compound; symmetry; functional; result
iron monoaluminide; Cmmm; r2SCAN; ρλ along the worst axis 34.3 ×10⁻¹⁶ Ω m²
LaPtAg; Pnma; r2SCAN; ρλ along the worst axis 30.3 ×10⁻¹⁶ Ω m²
La4Ru2Zn3; C2/m; r2SCAN; ρλ along the worst axis 35.7 ×10⁻¹⁶ Ω m²
Y3MgIr2; P4/mmm; r2SCAN; ρλ along the worst axis 24.2 ×10⁻¹⁶ Ω m²
V4Mo3Al; P4/mmm; r2SCAN; ρλ along the worst axis 15.7 ×10⁻¹⁶ Ω m²
Pd5Cu2Ag; I4/mmm; r2SCAN; ρλ along the worst axis 10.4 ×10⁻¹⁶ Ω m²
La6CuIn2; P-62m; r2SCAN; ρλ along the worst axis 61.9 ×10⁻¹⁶ Ω m²
LaRh2GaSb; P4/nmm; r2SCAN; ρλ along the worst axis 22.6 ×10⁻¹⁶ Ω m²
Ca2Ni4PtGe3; P-4m2; r2SCAN; ρλ along the worst axis 17.8 ×10⁻¹⁶ Ω m²
Pd5Cu2In; I4/mmm; r2SCAN; ρλ along the worst axis 12.0 ×10⁻¹⁶ Ω m²
Ca3Al2Sn2; Immm; r2SCAN; ρλ along the worst axis 214 ×10⁻¹⁶ Ω m²
scandium monogermanide; Cmcm; r2SCAN; ρλ along the worst axis 50.1 ×10⁻¹⁶ Ω m²
Eu5Sn2As6; Pbam; r²SCAN+rVV10; "ρλ along the worst axis 228 ×10⁻¹⁶ Ω m²; spin polarization of the current -29 %"
UNTe; P4/nmm; r2SCAN; "ρλ along the worst axis 110 ×10⁻¹⁶ Ω m²; spin polarization of the current 98 %"
Co5Zn; C2/m; r2SCAN; "ρλ along the worst axis 11.8 ×10⁻¹⁶ Ω m²; spin polarization of the current 72 %"
LaCu3Zn2; Cmcm; r2SCAN; ρλ along the worst axis 24.3 ×10⁻¹⁶ Ω m²